First-principles data

Calculations on In on Si's site with added H near the interface of pseudomorphic Si0.75Ge0.25 on Si(001) (3.4 angstroms inside the silicon from interface 1) with HSE06 (remark: one site in one model; not checked against measurements) yield a binding energy (positive if bound) relative to interstitial H 6.8 Å into the Si (Fermi level at the VBM of Si0.75Ge0.25) of 0.99 eV, a binding energy (positive if bound) relative to interstitial H 6.8 Å into the Si (Fermi level at mid-gap of Si0.75Ge0.25) of 0.99 eV and a binding energy (positive if bound) relative to interstitial H 6.8 Å into the Si (Fermi level at the CBM of Si0.75Ge0.25) of 0.20 eV.